Computed values

We ran LAK on r2SCAN geometries on an In atom (bonded to 5 O; to 6 O without the defect; 2.71 Å from the defect) at an O vacancy holding two H (charge +2; as one H on metal and a hydroxyl; the missing O was bonded to 1 In, 1 Ga and 2 Zn; nearest metals Ga at 1.8 Å, Zn at 2.1 Å, In at 2.3 Å, Zn at 2.5 Å and Zn at 3.3 Å) in amorphous InGaZnO4 (cooled at 270 K/ps) (remark: such values missed their lab check, which had only other elements; a learned potential made the glass) and found that its C_Q(¹¹⁵In) is 323 MHz.